Calculated properties

compound; system; functional; remark; result
a-SiO2 terminated by OH at an areal density of 4.1 nm⁻²; "band of the bend of OH bonded to Si (the highest in wavenumber of 3 such; one mode per cell) at the reacting site before the step O-H* + (O)2Hf(NEtMe)2* → (O)3Hf(NEtMe)* + HNEtMe (earlier: Hf(NEtMe)4 binds at O-H and loses NEtMe as HNEtMe, then the grafted group loses NEtMe as HNEtMe to another O-H), 1.5 nm² cell"; DFT-PBEsol; "not checked against measurements; one small patch, and a learned potential made the glass"; IR band intensity per simulation cell (electric field along the surface normal) 19 km/mol
baddeleyite-type HfO2; O-site N next to Hf-site Nb (N_O–Nb_Hf), charge +1, spin 1/2, on the O site with 3 Hf at a mean 2.08 Å, about C1 symmetry, nucleus: Nb with 6 O at 1.92 to 2.20 Å and 1 N at 2.01 Å, part of the defect, 2.01 Å from the atom with the most spin; DD-PBE0 on HSE06 geometries; "not checked against measurements; this charge is never the stable one; the sign means little, as η is near 1"; eQV_zz/h of the ⁹³Nb nucleus 52.9 MHz